Calculated properties

* ordered Hf₀.₅Zr₀.₅O₂ in Pc, tungsten–lanthanum complex (W_Hf–La_Hf), polar orthorhombic phase, Hf and Zr in alternate (001) planes, charge -1, spin 1, about C1 symmetry, nucleus: Zr with 7 O at 2.03 to 2.26 Å, 3.45 Å from the atom with the most spin: r2SCAN on HSE06 geometries N↑ − N↓ in the atom's Voronoi cell 0.007 electrons
* hydroxylated (1̄11) surface of monoclinic HfO₂ with 2.3 terminal and 2.3 bridging OH groups per nm², Br atom (in Br2HHfO; bonded to Hf, and to Hf of the surface) of the adsorbed product of the step O-HfBr3* + H2O → O-HfBr2(OH)* + HBr (earlier: HfBr4 binds at O-H and loses Br as HBr), coverage 0.76 per nm²: r2SCAN ΔSCF on r2SCAN+rVV10 geometries (remark: not checked against measurements; the product may have lower forms) ΔBE(Br 3d5/2) vs. Br bonded to Hf in HfBr₄(g) -2.28 eV, initial-state contribution to the Br 3d5/2 core-level shift relative to Br bonded to Hf in gas-phase HfBr₄ -1.21 eV, screening contribution to the Br 3d5/2 binding energy shift with respect to Br bound to Hf in gaseous HfBr₄ -1.07 eV
* zircon-type HfSiO₄, silicon–silicon complex (Si_Hf–Si_Hf), charge +2, spin 1, about C1 symmetry, nucleus: Hf with 8 O at 2.08 to 2.33 Å, 4.01 Å from the atom with the most spin: r2SCAN on HSE06 geometries (remark: the isotropic part lacks core polarization) Hf-177 isotropic HFCC -8.50 MHz, ¹⁷⁷Hf anisotropic hyperfine parameter b (A∥ = a + 2b) -0.26 MHz
* gaseous MoO(NH2)2Cl2: ωB97X-D3(BJ) total dipole moment 3.71 D
* otherwise clean Ge(001)-2×1, with one Ga atom as the first atom's partner in its dimer, reaction Cl* + H* → HCl(g) (recombinative desorption) at neighbouring atoms of two dimers in one row (Ge-Cl and Ge-H), 2.56 nm² cell: HSE06-D3(BJ)//r2SCAN+rVV10 (remark: r2SCAN+rVV10 missed its lab check on barriers; the saddle may be that of another motion) energy barrier 1.85 eV, reverse activation energy from the adsorbed products 0.08 eV
* Ga1 P1, magnesium–cadmium complex (Mg_Ga–Cd_Ga), in its lowest form at each charge: HSE (remark: not checked against measurements) defect relaxation volume for q = 0 15.7 Å^3, lowest (most negative or least positive) strain derivative of the formation energy among defect orientations, (001) biaxial tension, q = 0 -133 meV/%, maximum dE_f/dε over defect orientations for biaxial tensile strain in the (001) plane, charge state 0 -29 meV/%, strain sensitivity of the defect formation energy under [110] uniaxial tensile stress, signed minimum over orientations (q = 0) -91 meV/%, highest slope of formation energy vs. tensile strain among defect orientations, uniaxial stress along [110], charge 0 63 meV/%
* solid Mo(C₅H4tBu)2H₂, molecular crystal, space group P-1, 2 formula units per primitive cell: r2SCAN-D4//rev-vdW-DF2 (remark: the same calculation in rev-vdW-DF2 missed its lab check on differences between like compounds) Δ_subH at 298 K 102.1 kJ mol⁻¹
* baddeleyite (ZrO₂), iron incorporated on the zirconium sublattice (Fe_Zr), net spin 6 μB at charge +2 and 5 μB at charge +1: HSE mass-weighted atomic displacement between the relaxed +2 and +1 charge states 2.42 amu^½ Å, maximum atomic displacement between charge states +2 and +1 0.15 angstrom
* amorphous SiO2 with 4.1 F per nm², etch step (*O)2SiF2 + COF2(g) → (*O)SiF3 + *OCOF (COF2 breaking the Si-O back bond; once the site has reacted with 1 HF), at the Si that starts bonded to F at 1.56, F at 1.57, O at 1.60 and O at 1.60 Å, whose 1.60 Å bond breaks, 1.45 nm² cell: HSE06-D3(BJ)//r2SCAN+rVV10 (remark: not checked against measurements; one patch of a glass that a learned potential made; one site of one small amorphous model; the surface is metastable, as it has a lower form) E_ads = E(surface + reactant) − E(surface) − E(reactant) -0.34 eV, product energy minus the sum of the isolated reactant energies -0.50 eV, E(product) − E(separated reactants) at the best site found -0.58 eV
* ZrCpCl3 + AlH₂ → ZrCpCl2 + AlH₂Cl reaction on Al-terminated ZrAl₃(110) in the D0_23 structure, all species adsorbed: harmonic transition-state theory on r2SCAN+rVV10//rev-vdW-DF2 (remark: the same calculation in rev-vdW-DF2 missed its lab check on barriers; the barrier may be too low, as DFT didn't follow the whole path) log10 of the forward rate coefficient in s⁻¹ per surface site at 200 °C, for unit coverages of the reactants 9.1, log10 of the forward rate coefficient in s⁻¹ per surface site at 300 °C, for unit coverages of the reactants 9.7, log10 of the forward rate coefficient in s⁻¹ per surface site at 400 °C, for unit coverages of the reactants 10.1, lg(k_rev/s⁻¹) at 300 °C, site-normalised, unit coverages 3.5
* Cu(Me-amd) adsorbed on Al-terminated θ-CuAl2(001) precovered with 2.2 Me-amd per nm², 1.83 nm² cell, Me-amd: N,N'-dimethylacetamidinate: rev-vdW-DF2 (remark: the surface itself rearranges; it may split as it lands; the layer has a lower arrangement that the search missed) shortest Cu–Al bond length between adsorbate and surface 2.40 angstrom, nearest-neighbour distance from adsorbate Cu to surface Cu 2.46 angstrom, shortest N–Al bond length between adsorbate and surface 2.01 angstrom, longest C-N bond length in the adsorbate 1.48 angstrom, d_C–C of the adsorbed species 1.51 angstrom, d(Cu–N) in the adsorbate 2.09 angstrom
* MoF₅/SiH₂Cl₂ thermal ALD of Mo₅Si₃ (MoF₅ dosed first) on Si-terminated Mo₅Si₃(110), doses: 10 Pa for 2 s then 100 Pa for 10 s, with 5 s purges: a mean-field microkinetic model on optB88-vdW//rev-vdW-DF2 (worse than guessing on published processes) (remark: this model missed its lab check; growth from the precursor alone may be false; some by-products' volatility is assumed; saturation is unsure, as dense layers rebuild the surface; no growth of Mo5Si3; that may be false, as this functional puts deposition too far uphill) net areal density of Mo atoms added per cycle at 100 °C 0.00 atoms/nm², net areal density of Si atoms added per cycle at 100 °C 0.00 atoms/nm²
* gas-phase abstraction Al(CH3CH(CH3)O)(CH3)2 + O → Al(CH3CH(CH3)O)(CH2)(CH3) + OH: transition-state theory with Eckart tunneling on PBE0-D3(BJ)//ωB97X-D3(BJ) (remark: in ωB97M-V at 300 °C it's limited by collisions, so only an upper bound; overstated, as the saddle lies below the reactants; the pair may be trapped as a complex) base-10 logarithm of the limiting high-pressure rate constant k∞ in cm³ molecule⁻¹ s⁻¹ at 100 °C -9.2, base-10 logarithm of the limiting high-pressure rate constant k∞ in cm³ molecule⁻¹ s⁻¹ at 200 °C -9.2, base-10 logarithm of the limiting high-pressure rate constant k∞ in cm³ molecule⁻¹ s⁻¹ at 300 °C -9.1, base-10 logarithm of the limiting high-pressure rate constant k∞ in cm³ molecule⁻¹ s⁻¹ at 400 °C -9.1
* reaction MoH2Cp2* → MoHCp2* + H* on Si-terminated tetragonal MoSi2(112) precovered with 7.3 H per nm², 1.65 nm² cell: rev-vdW-DF2 (remark: this method missed its lab check on clean surfaces' barriers; the surface itself rearranges; the clean surface was searched harder than the layer; the clean surface's value is doubtful) ΔETS relative to the clean surface (gas-phase reference for both) 0.20 eV
* fluorine-passivated Si(100)-2×1 surface with a single F on every dimer atom, N atom (bonded to 2 C and Ta, and to Si of the surface) of intact adsorbed Ta(NMe2)5, coverage 0.85 per nm²: PBEsol ΔSCF on r2SCAN+rVV10 geometries (remark: its lab check passed, but had no case like this; at best metastable, as a reacted form is lower) EB(N 1s) (adsorbate-free surface E_vac = 0, calibrated to one experimental line) 405.16 eV
* H interstitial near the interface between HfO₂/SiO₂ and Si₀.₇₅Ge₀.₂₅(001) strained to Si, 0.3 Å into the amorphous SiO2 from interface 4, the lower (001) face of Si0.75Ge0.25 against SiO2, bonded to 1 O at charge +1, bonded to 1 Si at charge -1: HSE (remark: one site in one model; one charge is only metastable; its rebonding leaves an atom further out short of a bond; not converged with the cell's size; its depth differs with its charge; this method missed its lab check; includes rebonding) trap energy ET − Ev in Si₀.₇₅Ge₀.₂₅ band-edge reference, vertical transition 0 → -1 0.96 eV, reorganisation energy released in charge state -1 after vertical charge transition from 0 1.63 eV, ΔQ between the relaxed geometries of charge states 0 and -1 22.3 amu^½ Å